Q: What does r²SCAN with spin–orbit coupling give for electrons in Ba3SiO [Imma] (remark: The undoped crystal's own electrons and holes change the coefficient by 10 μV/K or more up to 10¹⁸ per cm³ at 300 K, up to 10¹⁹ at 600 K and up to 10²⁰ at 900 K, and the second set's often at heavier doping and lower temperature too. Those values hang on the gap, and on giving electrons and holes the same relaxation time. r2SCAN usually makes a gap too narrow. HSE06 gives these bands a gap of 0.34 eV)?
A: The thermopower at 600 K for a doping level of 1e+18 cm⁻³ is -36 μV K⁻¹, the thermopower at 600 K for a doping level of 1e+19 cm⁻³ is -238 μV K⁻¹, the thermopower at 600 K for a doping level of 1e+20 cm⁻³ is -172 μV K⁻¹ and the thermopower at 600 K for a doping level of 1e+21 cm⁻³ is -66 μV K⁻¹.

Task: estimate the r²SCAN with spin–orbit coupling result for holes in monoclinic Ho₂O₂(SO₄) [C2/c].
Answer: thermopower at 600 K for a doping level of 1e+18 cm⁻³ 831 μV K⁻¹, thermopower at 600 K for a doping level of 1e+19 cm⁻³ 633 μV K⁻¹, thermopower at 600 K for a doping level of 1e+20 cm⁻³ 434 μV K⁻¹ and thermopower at 600 K for a doping level of 1e+21 cm⁻³ 234 μV K⁻¹

Q: What does HSE06 with spin–orbit coupling give for holes in orthorhombic Ca₂Pd₂Ge [Fdd2]?
A: The thermopower at 600 K for a doping level of 1e+18 cm⁻³ is -14 μV K⁻¹, the thermopower at 600 K for a doping level of 1e+19 cm⁻³ is -13 μV K⁻¹, the thermopower at 600 K for a doping level of 1e+20 cm⁻³ is -2 μV K⁻¹ and the thermopower at 600 K for a doping level of 1e+21 cm⁻³ is 47 μV K⁻¹.

Q: What does r²SCAN with spin–orbit coupling give for electrons in Mg2HgS3 [Fdd2]?
A: The thermopower at 600 K for a doping level of 1e+18 cm⁻³ is -417 μV K⁻¹, the thermopower at 600 K for a doping level of 1e+19 cm⁻³ is -226 μV K⁻¹ and the thermopower at 600 K for a doping level of 1e+20 cm⁻³ is -80 μV K⁻¹.

Q: What does HSE06 with spin–orbit coupling give for holes in monoclinic AgInTeSe [Cc]?
A: The thermopower at 600 K for a doping level of 1e+18 cm⁻³ is 552 μV K⁻¹, the thermopower at 600 K for a doping level of 1e+19 cm⁻³ is 359 μV K⁻¹, the thermopower at 600 K for a doping level of 1e+20 cm⁻³ is 191 μV K⁻¹ and the thermopower at 600 K for a doping level of 1e+21 cm⁻³ is 76 μV K⁻¹.

Task: estimate the r²SCAN with spin–orbit coupling result for holes in orthorhombic CuAlHfS₄ [Imma] (remark: The undoped crystal's own electrons and holes change the coefficient by 10 μV/K or more up to 10¹⁹ per cm³ at 600 K and up to 10²⁰ at 900 K, and the second set's often at heavier doping and lower temperature too. Those values, of which some even have their sign reversed, hang on the gap, and on giving electrons and holes the same relaxation time. r2SCAN usually makes a gap too narrow. HSE06 gives these bands a gap of 1.08 eV).
Answer: thermopower at 600 K for a doping level of 1e+18 cm⁻³ 81 μV K⁻¹, thermopower at 600 K for a doping level of 1e+19 cm⁻³ 439 μV K⁻¹, thermopower at 600 K for a doping level of 1e+20 cm⁻³ 274 μV K⁻¹ and thermopower at 600 K for a doping level of 1e+21 cm⁻³ 104 μV K⁻¹

Q: What does HSE06 with spin–orbit coupling give for electrons in chalcopyrite CdSiAs₂?
A: The thermopower at 600 K for a doping level of 1e+18 cm⁻³ is -286 μV K⁻¹, the thermopower at 600 K for a doping level of 1e+19 cm⁻³ is -131 μV K⁻¹ and the thermopower at 600 K for a doping level of 1e+20 cm⁻³ is -121 μV K⁻¹.

Q: What does HSE06 with spin–orbit coupling give for electrons in rhombohedral K₃Cu₃P₂ [R3̄m]?
A: The thermopower at 600 K for a doping level of 1e+18 cm⁻³ is -603 μV K⁻¹, the thermopower at 600 K for a doping level of 1e+19 cm⁻³ is -405 μV K⁻¹, the thermopower at 600 K for a doping level of 1e+20 cm⁻³ is -217 μV K⁻¹ and the thermopower at 600 K for a doping level of 1e+21 cm⁻³ is -82 μV K⁻¹.

Q: What does HSE06 with spin–orbit coupling give for holes in cubic NiP₂?
A: The thermopower at 600 K for a doping level of 1e+18 cm⁻³ is 112 μV K⁻¹, the thermopower at 600 K for a doping level of 1e+19 cm⁻³ is 117 μV K⁻¹, the thermopower at 600 K for a doping level of 1e+20 cm⁻³ is 141 μV K⁻¹ and the thermopower at 600 K for a doping level of 1e+21 cm⁻³ is 95 μV K⁻¹.

Q: What does HSE06 with spin–orbit coupling give for electrons in cubic PbZrO₃ [Pm3̄m]?
A: The thermopower at 600 K for a doping level of 1e+18 cm⁻³ is -536 μV K⁻¹, the thermopower at 600 K for a doping level of 1e+19 cm⁻³ is -339 μV K⁻¹, the thermopower at 600 K for a doping level of 1e+20 cm⁻³ is -158 μV K⁻¹ and the thermopower at 600 K for a doping level of 1e+21 cm⁻³ is -48 μV K⁻¹.

Task: estimate the HSE06 with spin–orbit coupling result for electrons in rhombohedral Bi₃O₃(AsO₄) [R3m].
Answer: thermopower at 600 K for a doping level of 1e+18 cm⁻³ -693 μV K⁻¹, thermopower at 600 K for a doping level of 1e+19 cm⁻³ -495 μV K⁻¹, thermopower at 600 K for a doping level of 1e+20 cm⁻³ -298 μV K⁻¹ and thermopower at 600 K for a doping level of 1e+21 cm⁻³ -110 μV K⁻¹

Task: estimate the HSE06 with spin–orbit coupling result for holes in monoclinic Mg(HSeO₃)₂ [P2₁/c] (remark: The holes are so heavy that they may hop rather than move in bands, which the calculation assumes).
Answer: thermopower at 600 K for a doping level of 1e+18 cm⁻³ 807 μV K⁻¹, thermopower at 600 K for a doping level of 1e+19 cm⁻³ 609 μV K⁻¹, thermopower at 600 K for a doping level of 1e+20 cm⁻³ 410 μV K⁻¹ and thermopower at 600 K for a doping level of 1e+21 cm⁻³ 208 μV K⁻¹

Task: estimate the r²SCAN with spin–orbit coupling result for electrons in monoclinic Ag₂MgP₂S₆ [C2/c].
Answer: thermopower at 600 K for a doping level of 1e+18 cm⁻³ -564 μV K⁻¹, thermopower at 600 K for a doping level of 1e+19 cm⁻³ -367 μV K⁻¹, thermopower at 600 K for a doping level of 1e+20 cm⁻³ -179 μV K⁻¹ and thermopower at 600 K for a doping level of 1e+21 cm⁻³ -58 μV K⁻¹

Task: estimate the HSE06 with spin–orbit coupling result for electrons in orthorhombic SrCaSi [Pnma].
Answer: thermopower at 600 K for a doping level of 1e+18 cm⁻³ -457 μV K⁻¹, thermopower at 600 K for a doping level of 1e+19 cm⁻³ -264 μV K⁻¹, thermopower at 600 K for a doping level of 1e+20 cm⁻³ -115 μV K⁻¹ and thermopower at 600 K for a doping level of 1e+21 cm⁻³ -73 μV K⁻¹

Q: What does HSE06 with spin–orbit coupling give for holes in tetragonal Ba₂CaSi₄B₂O₁₄ [I4̄2m] (remark: The holes are so heavy that they may hop rather than move in bands, which the calculation assumes)?
A: The thermopower at 600 K for a doping level of 1e+18 cm⁻³ is 857 μV K⁻¹, the thermopower at 600 K for a doping level of 1e+19 cm⁻³ is 659 μV K⁻¹, the thermopower at 600 K for a doping level of 1e+20 cm⁻³ is 461 μV K⁻¹ and the thermopower at 600 K for a doping level of 1e+21 cm⁻³ is 262 μV K⁻¹.

Task: estimate the HSE06 with spin–orbit coupling result for electrons in Ca(PF6)F [P-1].
Answer: thermopower at 600 K for a doping level of 1e+18 cm⁻³ -524 μV K⁻¹, thermopower at 600 K for a doping level of 1e+19 cm⁻³ -328 μV K⁻¹ and thermopower at 600 K for a doping level of 1e+20 cm⁻³ -147 μV K⁻¹